[r2SCAN with HSE06 band edges] CuLa3O2S3 (space group Pnma, #62), O on the S site (OS), site 4c at 0.09 0.25 0.43, in the growth that favours it most: energy of formation for net charge 0 with the electron chemical potential at the VBM = 0.90 eV
[r2SCAN + spin-orbit coupling] PtNi3 (space group Imm2, #44): magnetocrystalline anisotropy coefficient = 3.98 MJ/m³, MAE = 0.40 meV per magnetic atom, anisotropy field = 15 T, magnetic hardness parameter = 3.43, upper limit of the energy product = 85 kJ/m³
[DFT-r2SCAN] Au6PdCr2 (space group C2/m, #12): electric field gradient Vzz at Cr = -0.38 ×10²¹ V/m²
[r2SCAN + spin-orbit coupling] Gd2PoS2 (space group P-3m1, #164): mL(Gd) with the spin axis along [−0.03 −0.05 1] = 0.024 μB
[DFT-r2SCAN] AuCoZr2 (space group Amm2, #38): mean spins by Hirshfeld partitioning (Co) = 1.16 μB
[DFT-r2SCAN] CoPt5Zn4 (space group P4/mmm): spin polarization at the Fermi level = -18 %
[DFT-r2SCAN] TiSnSe2 (space group R-3m): elastic modulus c12 = 23.9 GPa, elastic modulus c14 = -0.4 GPa
[DFT-r2SCAN] amorphous Co84Ta16 (remark: a learned potential made the glass; the density missed its lab check): modulus of elasticity = 147.034 GPa, mean coordination by solid-angle shells = 12.495, mean bond length by solid-angle shells = 2.575 Å
[DFT-r2SCAN] AlAuSc2 (space group P4/mmm, #123): magnitude of e²qQ/h at the Au site = 10.0 MHz, highest zero-field quadrupole resonance frequency of the Au nuclei = 5.01 MHz
[r2SCAN+rVV10] AuNbF10 (space group P-1), 197Au Mössbauer spectrum: Au Mössbauer ΔEQ = -1.65 mm/s, electric field gradient Vzz at Au = -15.3 ×10²¹ V/m², Au-site field-gradient asymmetry parameter = 0.26
[DFT-r2SCAN] Al10Fe2Mg (space group Cmcm, #63): mean Bader charge on iron atoms = -4.28 e, mean Bader charge on aluminum atoms = 0.69 e
[r2SCAN + spin-orbit coupling] Cr2Fe3Rh4 (space group C2/m): magnetocrystalline anisotropy coefficient = 0.17 MJ/m³, MAE = 0.026 meV per magnetic atom, anisotropy field = 1.0 T, magnetic hardness parameter = 1.08, upper limit of the energy product = 36 kJ/m³
[DFT-r2SCAN] orthorhombic yttrium molybdate (space group Pbcn, #60): root-mean-square displacement of yttrium atoms along a at 298 K = 0.112 Å, rms displacement of Y along the b axis at 298 K = 0.104 Å, rms thermal displacement of Y atoms parallel to c at 298 K = 0.105 Å, root-mean-square displacement of molybdenum atoms along a at 298 K = 0.118 Å, rms displacement of Mo along the b axis at 298 K = 0.117 Å, rms thermal displacement of Mo atoms parallel to c at 298 K = 0.113 Å
[r2SCAN+rVV10] Tl6Hg2Te3 (space group P-1, #2): electric field gradient Vzz at Hg = -6.54 ×10²¹ V/m², Hg-site field-gradient asymmetry parameter = 0.69, magnitude of e²qQ/h at the Hg site = 61.2 MHz, highest zero-field quadrupole resonance frequency of the Hg nuclei = 32.9 MHz
[DFT-HSE06] Co3TeO8 (space group C2/m): theoretical minimum vertical gap between the valence and conduction bands = 2.28 eV, theoretical energy gap including spin-orbit interaction = 2.12 eV
[r2SCAN shifted to the HSE06 gap] Cu5Na8O10 (space group Cm, #8): refractive index at a wavelength of 589 nm = 2.40
[r2SCAN with HSE06 band edges] rutile GeO2 (space group P42/mnm), Mn on Ge's site, in the growth that favours it most: energy of formation for net charge +1 with the electron chemical potential at the VBM = 1.02 eV, energy of formation for net charge 0 with the electron chemical potential at the VBM = 0.07 eV
[DFT-r2SCAN] Fe4TiHf5 (space group P4/mmm, #123): total spin moment M_spin with spin–orbit coupling (SOC) = 0.36 μB per formula unit
[DFT-r2SCAN] Al5AuPtSr (space group Imm2, #44): electric field gradient Vzz at Au = 3.31 ×10²¹ V/m², Au-site field-gradient asymmetry parameter = 0.76, magnitude of e²qQ/h at the Au site = 43.7 MHz, highest zero-field quadrupole resonance frequency of the Au nuclei = 23.9 MHz
[r2SCAN+rVV10 with HSE06 band edges] CsAgO (space group I4/mmm), interstitial Ag: zero-phonon line (ZPL) for electron capture at q = +1 = 2.01 eV, reorganization energy for electron capture by the q = +1 defect = 0.31 eV, average phonon energy for electron capture in charge state +1 = 30 meV, photoluminescence peak energy for radiative recombination of a conduction-band electron with the defect in charge state +1 = 1.70 eV, full width at half maximum of the emission band at 300 K for electron capture at charge +1 = 0.32 eV
[DFT-r2SCAN] AuPdSr2N (space group P4/mmm, #123): electric field gradient Vzz at Au = -8.05 ×10²¹ V/m², Au-site field-gradient asymmetry parameter = 0.00
[HSE06 with a spin-orbit shift] vertical Bi2Te2Se/In2Se3-oct heterostructure of monolayers: theoretical band gap of the bottom layer = 1.504 eV, theoretical band gap of the top layer = 0.506 eV
[DFT-r2SCAN] UAu2Al (space group Pnma), 197Au Mössbauer spectrum: Au Mössbauer ΔEQ = -1.68 mm/s, electric field gradient Vzz at Au = -15.4 ×10²¹ V/m², Au-site field-gradient asymmetry parameter = 0.40
[DFT-r2SCAN] CuIr2Ni3 (space group Fddd, #70): electric field gradient Vzz at Ir = 1.08 ×10²¹ V/m², Ir-site field-gradient asymmetry parameter = 0.91, magnitude of e²qQ/h at the Ir site = 21.3 MHz, highest zero-field quadrupole resonance frequency of the Ir nuclei = 12.0 MHz
[DFT-r2SCAN] Au2Ag3Cu2 (space group Cmmm, #65), 197Au Mössbauer spectrum: Au Mössbauer ΔEQ = -1.45 mm/s, electric field gradient Vzz at Au = -13.6 ×10²¹ V/m², Au-site field-gradient asymmetry parameter = 0.18
[r2SCAN+U+rVV10] TlCuHgCl5 (space group C2/c): electric field gradient Vzz at Hg = -19.9 ×10²¹ V/m², Hg-site field-gradient asymmetry parameter = 0.49, magnitude of e²qQ/h at the Hg site = 186 MHz, highest zero-field quadrupole resonance frequency of the Hg nuclei = 96.8 MHz
[r2SCAN + spin-orbit coupling] Zn12Cr (space group I4/mmm, #139): magnetocrystalline anisotropy coefficient = -0.0003 MJ/m³
[r2SCAN + spin-orbit coupling] Cu2Co2Ca3P4 (space group P-3m1, #164): magnetocrystalline anisotropy coefficient = 0.025 MJ/m³, MAE = 0.015 meV per magnetic atom
[DFT-r2SCAN] RuFeV6 (space group Pm-3, #200): mean spins by Hirshfeld partitioning (Fe) = 1.92 μB
[DFT-r2SCAN] Ca5Ge2Bi (space group I4/mcm, #140): Ge 4s electron count per atom (filled states) = 1.7, barycentre of the filled part of the Ge 4s band referenced to the valence band edge Ev = -8.17 eV, Ge 4p electron count per atom (filled states) = 4.1, barycentre of the filled part of the Ge 4p band referenced to the valence band edge Ev = -1.88 eV, Bi 6s electron count per atom (filled states) = 1.8, barycentre of the filled part of the Bi 6s band referenced to the valence band edge Ev = -11.01 eV
[r2SCAN + spin-orbit coupling] NiCrB3 (space group Cmcm, #63): m_orb(Cr) for M ∥ b = -0.018 μB, m_orb(Ni) for M ∥ b = 0.003 μB, chromium orbital moment m_orb for S ∥ a = -0.013 μB
[DFT-r2SCAN] AuIr3Sr2Ge4 (space group P-4m2, #115): electric field gradient Vzz at Au = 17.5 ×10²¹ V/m², Au-site field-gradient asymmetry parameter = 0.00